| compound | functional | remark | surface-diffusion hop rate per path, lowest-barrier direction, 25 °C [s⁻¹] | surface-diffusion hop rate per path, lowest-barrier direction, 100 °C [s⁻¹] | surface-diffusion hop rate per path, lowest-barrier direction, 250 °C [s⁻¹] | surface-diffusion hop rate per path, lowest-barrier direction, 400 °C [s⁻¹] |
|---|---|---|---|---|---|---|
| O monomer on Ru(10-10) | transition-state theory on RPBE with PBEsol's prefactor | the same calculation in r2SCAN+rVV10 missed its lab check on barriers; the slab's magnetism may be an artefact | 750000 | 1.9e+07 | 7.9e+08 | 6.2e+09 |
| lone Mn adatom on 1.5% biaxially compressed Cu(111) | transition-state theory on r2SCAN+rVV10 | not checked against measurements; only a scale, as the barrier is under 3 kT | 5.8e+11 | 7.1e+11 | 9e+11 | 1e+12 |
| lone Ti adatom on 1.5% biaxially compressed Rh(111) | transition-state theory on PBEsol | not checked against measurements | 3.3e+07 | 3.3e+08 | 4.5e+09 | 1.9e+10 |